DFT results

## digallium pentatelluride, 2D slab
PBEsol results
EA: 4.00 eV

## BaCu₂Se₂ [#164], (112̄0)-oriented surface, 6.3 Å film
r2SCAN results
EA: 2.01 eV

## platinum disulfide [#61], 2D slab, 4 layers
vdW-DF-cx results
EA: 4.12 eV

## Cs₂AgGaCl₆ [#225], (1 1 0)-oriented surface, 10.8 Å film
PBEsol results
EA: 4.86 eV

## Ge6SnTe8 [R-3], sheet, 2 layers
HSE06 results
EA: 4.88 eV

## cesium selenide, thin (010)-oriented layer, about 10 Å thick, with Tl for the outermost Cs
r2SCAN results
EA: 2.11 eV

## LiSrBi [#129], (1 0 0)-oriented surface, 4.8 Å film
MVS results
EA: 1.91 eV

## SnPt₂Se₆ [#162], 2D slab, 2 layers
r2SCAN+D3(BJ) results
EA: 4.50 eV

## CdSn₂I₆ [#12], 2D slab, 2 layers
r2SCAN+D3(BJ) results
EA: 3.75 eV

## BiInSb₂Se₆ [#8], 2D slab, 2 layers
rVV10 results
remark: doubtful
EA: 5.03 eV

## RbHg₂InTe₄ [#23], (0 1 0)-oriented surface, 4.4 Å film
PBEsol results
EA: 3.22 eV

## Ga₂AlAsSe₃ [#8], (0 1 0)-oriented surface, 5.8 Å film
r2SCAN results
remark: doubtful: the cell's symmetry or starting geometry may have kept it from a lower structure
EA: 4.36 eV